Calculated properties

Q: What does rev-vdW-DF2 give for the band of the antisymmetric deformation of CH3 bonded to N (the higher in wavenumber of 2 such; one mode per cell) at the reacting site after the step Si-H* + Hf(NEtMe)4 → Si-NEtMe* + HfH(NEtMe)3 on H-terminated Si(100)-(2×1) (one H per dimer atom) (A$_{cell}$ = 1.2 nm²) (remark: not checked against measurements; the product may have lower forms)?
A: The per-cell infrared absorption intensity for light polarized normal to the surface is 0.0 km/mol.

Task: estimate the rev-vdW-DF2 result for the band of the skeletal bend at CH bonded to two C and Ir (mixed with the skeletal bend at Ir bonded to four C and O; the 3rd highest in wavenumber of 4 such; one mode per cell) at the reacting site after the step O-H* + Ir(MeCp)(chd) → O-Ir(chd)* + MeCpH (chd = 1,3-cyclohexadiene) on (101) surface of α-cristobalite SiO$_2$ with 4.9 Q³ silanols/nm² (A$_{cell}$ = 1.6 nm²) (remark: not checked against measurements; the product may have lower forms).
Answer: per-cell infrared absorption intensity for light polarized normal to the surface 0.1 km/mol

Q: What does PBEsol give for the band of the symmetric N-H stretch of NH2 bonded to two Hf (3 modes per cell) at the reacting site before the step N-H* + HfCl4 → N-HfCl3* + HCl on aminated m-HfO$_2$(001) carrying 3.8 μ2-NH$_2$ and 3.8 μ2-OH per nm² (A$_{cell}$ = 1.1 nm²) (remark: not checked against measurements)?
A: The per-cell infrared absorption intensity for light polarized normal to the surface is 5.1 km/mol.

Q: What does PBEsol give for the band of the umbrella of SiH3 bonded to O (mixed with the antisymmetric deformation of SiH3 bonded to O; one mode per cell) at the reacting site before the step O-H* + O-SiH3* → (O)2SiH2* + H2 (earlier: SiH3(NiPr2) binds at O-H and loses NiPr2 as HNiPr2) on InGaZnO$_4$ (amorphous, surface OH: 6.9 nm⁻²) (A$_{cell}$ = 1.2 nm²) (remark: not checked against measurements; one small patch, and a learned potential made the glass; rough, from few k-points)?
A: The in-plane infrared intensity I$_x$ + I$_y$ per cell is 89 km/mol.

Task: estimate the PBEsol result for the band of the Ga-N stretch of NH2 bonded to Ga and Hf (mixed with the Ga-N stretch of NH bonded to Ga and Hf; Hf-N stretch of NH bonded to Ga and Hf; one mode per cell) at the reacting site after the step N-H* + HfCl4 → N-HfCl3* + HCl on GaN(10-10) passivated with one NH$_2$ group on every outermost Ga and one H atom on every outermost N (A$_{cell}$ = 1.0 nm²) (remark: not checked against measurements; the product may have lower forms).
Answer: per-cell infrared absorption intensity for light polarized normal to the surface 14 km/mol

Task: estimate the PBEsol result for the band of the bend of NH bonded to Hf and two Si (the higher in wavenumber of 2 such; one mode per cell) at the reacting site after the step N-H* + Hf(NMe2)4 → N-Hf(NMe2)3* + HNMe2 on a-Si$_3$N$_4$ with 4.3 NH$_2$ sites/nm² and 4.3 NH sites/nm² (A$_{cell}$ = 1.2 nm²) (remark: not checked against measurements; one small patch, and a learned potential made the glass; the product may have lower forms; rough, from few k-points).
Answer: in-plane infrared intensity I$_x$ + I$_y$ per cell 250 km/mol

Q: What does PBEsol give for the band of the rock of CH3 bonded to N (mixed with the bend of OH bonded to two Al; the 2nd highest in wavenumber of 3 such; 2 modes per cell) at the reacting site before the step O-H* + O-SiMe2(NMe2)* → (O)2SiMe2* + HNMe2 (earlier: SiMe2(NMe2)2 binds at O-H and loses NMe2 as HNMe2) on hydroxylated α-Al$_2$O$_3$(0001) surface with 15.3 bridging OH groups per nm² (A$_{cell}$ = 1.4 nm²) (remark: not checked against measurements; rough, from few k-points)?
A: The in-plane infrared intensity I$_x$ + I$_y$ per cell is 40 km/mol.